Simulation summary

Al [Fm3̄m, No. 225], brittle cleavage along a (111) sheet of Os solutes occupying Al lattice sites, Os coverage 3.63 atoms nm⁻² or 1 per 4 primitive 1×1 cells, no net cell charge, cleavage through a 2.30 Å interlayer gap; r²SCAN+rVV10 on r²SCAN geometries (remark: not checked against measurements); W_sep(with Os) − W_sep(pure) per Os atom for rigid cleavage 0.88 eV; σ_max of the rigid traction–separation curve (estimated at the r²SCAN peak position) 18.1 GPa; relative shift of the maximum traction from the pure-crystal value, estimated at the opening of maximum traction in r2SCAN 29.0 %
the aqueous cleavage of the Si-N bond of SiF3-N(SiH3)2 (a cluster model of silicon nitride) by water (helped by NH3), 3 further explicit waters, etchant at 1 mol/L, associative path; PBE0-D3(BJ)/SMD//B3LYP-D4 (remark: this method missed its lab check); relative Gibbs energy of the pre-reactive complex (25 °C, separated reactants as zero) 35.5 kJ/mol; relative Gibbs energy of intermediate 1 (adduct, 25 °C, separated reactants = 0) 3.4 kJ/mol; free energy of intermediate 2 (an adduct) with respect to the isolated reactants at 25 °C -38.6 kJ/mol; Gibbs free energy of TS3 (H transfer) relative to the separated reactants at 25 °C 11.6 kJ/mol; relative Gibbs energy of intermediate 3 (adduct, 25 °C, separated reactants = 0) 8.3 kJ/mol; Gibbs energy ΔG of the fourth TS (silicon–nitrogen bond cleavage and hydrogen transfer) relative to the separate reactants at 25 °C 6.3 kJ/mol
Ir(CH₂CHCH₂)₃ on Ir(111); rev-vdW-DF2 (remark: this method missed its lab check); E_ad (negative = bound) -1.36 eV; formation energy relative to Ir(s), CH₄(g) and H₂(g) 9.40 eV
single Mn atom on freestanding monolayer h-BN with one N vacancy; rev-vdW-DF2 on r²SCAN+rVV10 geometries (remark: the same calculation in r2SCAN+rVV10 missed its lab check); E_b at the lowest-energy site, relative to the free atom (positive = bound) 2.99 eV; most favorable site energy, adatom on the perfect sheet as reference -2.83 eV
hydrogenated a-SiCN containing 39 atom % H (Si₃₆N₂₂C₂₈H₅₄ supercell), reaction Si-C + H2 → Si-H + H-C of one molecule with one Si-C bond, for cleavage of one typical Si–C bond of length 1.89 Å, Si center bound to 1 N and 3 C, departing C bound to 4 Si, angles at C of 89°, 104° and 132° to the bond; r²SCAN on r²SCAN+rVV10 geometries (remark: not checked against measurements; the glass is a bond-switching model); energy of the pre-reaction complex relative to the gas-phase molecule and the bare glass 0.18 eV
amorphous InGaZnO4 of low density (5.24 g/cm³), Ga atom (bonded to 5 O; 2.76 Å from the defect) at interstitial H (charge -1; as a hydroxyl; nearest metals In at 2.6 Å, In at 2.6 Å, Ga at 2.7 Å, Ga at 2.8 Å and In at 2.8 Å); LAK on r²SCAN geometries (remark: such values missed their lab check; a learned potential made the glass; metals trap two of the electrons, and in HSE06 such forms are almost never as stable as charge +1); C_Q(⁷¹Ga) 16.9 MHz
gaseous GaMe3(NMe3); PBE0-D3(BJ); molecular dipole 4.01 D; HOMO energy level -6.73 eV; calculated ε_LUMO − ε_HOMO 6.34 eV; E_ZPE 605.5 kJ/mol; entropy at 298 K and standard pressure 474 J/(mol K); harmonic frequency of the strongest IR band 3018 cm⁻¹
aqueous cleavage of the Sn-O bond of Sn(OH)3-OGa(OH)2(H2O) (a cluster model of an oxide of In, Ga, Zn or Sn, such as IGZO or ITO) by HF2⁻, 3 extra explicit H2O, [etchant] = 1 M, incoming ligand coordinates to the metal first; ωB97M-V/SMD//B3LYP-D4 (remark: this method missed its lab check; the metal has fewer neighbors than in many solids, so may react far more easily than its film; the metal may hold too few waters; ωB97M-V's barriers on metals are below measured ones; forms with a further bridge, which can be much lower, were left out); Δ‡G at 25 °C (greatest increase from the reactants or any preceding local minimum) 43.7 kJ/mol; log10 of the per-bond transition state theory rate in s⁻¹ at 25 °C in 1 M etchant 5.1
C_ad on RhAl(110) (mixed Al/Rh termination), C coverage 1.3 atoms/nm², lowest-energy site; RPBE on rescaled rev-vdW-DF2 geometries (remark: the same calculation in rev-vdW-DF2 missed its lab check on pure metals); C adatom binding energy (gas reference: CH₄ − 2 H₂, exothermic negative) 3.30 eV
oxygen vacancy (V_O) close to the interface between amorphous SiO₂ and amorphous InGaZnO₄, d = 0.7 Å from interface 2 into a-InGaZnO₄, first shell 1 In / 1 Si / 1 Zn; HSE06 (remark: one site in one model); total spin moment in charge state 0 0.00 Bohr magnetons; shortest interatomic distance across the vacant site, Si-In, for charge state q = 0 2.72 Å
Si, Te(Si)–Nᵢ complex, charge +1, Cs symmetry, local vibrational mode: the highest of 3; HSE06 at r²SCAN's lattice; vibrational wavenumber in the harmonic approximation using a cell with 64 sites and a single k point 1063 cm⁻¹
a single Si adatom on bare NiSi(010), in the setting Pnma, whose b is the shortest axis; rev-vdW-DF2 (remark: not checked against measurements; the thin slab distorts; the surface is metastable, as it has a lower form); E_ads (vs. isolated atom, negative = bound) -5.141 eV
B-Ta₂O₅ [C2/c, No. 15], Mn(Ta) center; DD-RSH-CAM (remark: less sure for a partly filled d or f shell; the carriers may be the host's own; a charge may not be stable; this method missed its lab check); transition level ε(2+/+) measured from the VBM 1.35 eV; transition level ε(2+/+) measured down from the CBM 4.30 eV
gaseous TaCl(OEt), name: chloro(ethoxo)tantalum; PBE0-D3(BJ)//ωB97X-D3(BJ) (remark: a ground state's spin is unsure); ΔE_elec (quartet − doublet) -0.14 eV
the gas-phase dissociative ionization e⁻ + GeCl2(NMe3) → GeCl(NMe3)⁺ + Cl + 2 e⁻; PBE0-D3(BJ)//ωB97X-D3(BJ) (remark: not checked against measurements); 0 K thermochemical threshold energy 10.15 eV
InP [F4̄3m, No. 216], uniaxial strain ε_zz, z ⊥ (111), ε_xx = ε_yy = ε_xy = 0; r2SCAN; in-plane normal stress along [11̄0] at maximum stress (tension positive) 2.53 GPa; in-plane normal stress perpendicular to [11̄0] at maximum stress (tension positive) 2.53 GPa; shortest interatomic distance d(In–P) at the highest stress for pairs that were neighbours before straining 2.61 Å; longest In-P distance at maximum stress among pairs that are neighbours in the undeformed lattice 2.92 Å
4H-SiC, Be(C) center, at a cubic (k) C lattice site, total spin moment 2 μB in the 0 charge state and 1 μB in the -1 charge state; r2SCAN (remark: the same atoms are lower as another defect; the spin is unsure); mass-weighted atomic displacement between the relaxed 0 and -1 charge states 1.05 amu^½ Å; maximum displacement of any atom between the q = 0 and q = -1 geometries 0.09 Å
monoclinic (P21/c) ZrO2 with Ba on 6.25% of the cation sites and compensating vacancies on 3.12% of the O sites, clamped to the polar phase's (111) plane at -2% biaxial strain, in its own lowest orientation, one quasi-random Zr30Ba2O62 cell; r²SCAN+rVV10 (remark: not checked against measurements); ε_r^S (static, mean) 21.5; low-frequency clamped dielectric constant normal to the film, long axis at about 55° and twofold axis at about 55° to the normal, normal within its acute angle 21.4; mean electronic dielectric constant 4.89; lowest eigenvalue of the clamped static dielectric tensor 17.3; intermediate principal static dielectric constant (strain-clamped) 22.2; largest eigenvalue of the static dielectric tensor at fixed strain 25.0
PtAl₂ [Fm3̄m, No. 225], Nᵢ center, in equilibrium with NH₃ and H₂ at 1 bar each, compound phases excluded; r2SCAN (remark: not checked against measurements; a lower, broken-up form of the interstitial isn't counted); log₁₀ c_eq (dissolved N atoms per host atom, T = 100 °C) -23.5; log₁₀ c_eq (dissolved N atoms per host atom, T = 400 °C) -12.2; log₁₀ c_eq (dissolved N atoms per host atom, T = 800 °C) -6.8
Ru at the bcc Mo Σ17 (530)[001] symmetric tilt grain boundary, solute swapped for a Mo atom 2.6 Å from the plane of the boundary, one per 0.87 nm² of boundary area; r2SCAN (remark: this method missed its lab check); solute segregation energy, referenced to a substitutional site in bulk Mo (negative values favour segregation) -0.38 eV
In-Ga-Zn oxide (amorphous, 1:1:4 metal atomic ratio), O atom (bonded to 1 Ga and 3 Zn; 2.76 Å from the defect) at interstitial H (charge -1; as H on metal; nearest metals Zn at 1.7 Å, Zn at 1.8 Å, Zn at 2.4 Å, Zn at 2.6 Å and Zn at 2.6 Å); LAK on r²SCAN geometries (remark: such values missed their lab check; a learned potential made the glass; usually not the lowest form at this charge); ¹⁷O QCC (C_Q) 2.37 MHz
V_O + 2 H near the a-HfO₂/a-SiO₂ interface, d_int = 0.3 Å (in a-HfO₂, from interface #1); HSE06 (remark: one site in one model); total spin moment in charge state -1 1 Bohr magnetons; max. Hirshfeld spin per atom (Hf, q = -1) 0.35 Bohr magnetons
Cl on O's site in amorphous In-Ga-Zn oxide (In:Ga:Zn = 2:3:1), mean over sites, Fermi level at the conduction band minimum, against ½Cl2 and ½O2; HSE06 (relaxed in HSE06) (remark: a learned potential made the glass; not checked against measurements; some of its traps are shallow in r2SCAN, and may ionise in a larger cell); E^f (q = -1) 3.17 eV
O₂(ads) → 2 O(ads) on Pt(111); r²SCAN+rVV10//rev-vdW-DF2 (remark: the same calculation in rev-vdW-DF2 missed its lab check; may include the slab's own magnetism); activation energy from the adsorbed reactant 0.36 eV; transition-state energy referenced to the vapor-phase reactant -0.58 eV